First-principles data

Al<sub>3</sub>InGa<sub>4</sub>O<sub>12</sub> (P-3m1) | MACE-MPA-0 (machine-learned potential) (remark: doubtful: the cell and its end members may not have kept one structure) | mixing enthalpy with respect to P63/mmc InGaO<sub>3</sub> and P63/mmc AlGaO<sub>3</sub>: 25.11 meV/atom